| crystal | system | method | remark | stable charge state at E_F = VBM of β-Ga2O3 [e] | stable charge state at E_F = CBM of β-Ga2O3 [e] |
|---|---|---|---|---|---|
| single O vacancy in the near-interface region of an amorphous Al2O3/(-201)-oriented β-Ga2O3 structure | interface 1, depth 1.4 Å into a-Al2O3, 3 aluminum neighbors | TASK | one site in one model; shallow levels aren't counted; a lower structure may be missing | 2 | 0.00 |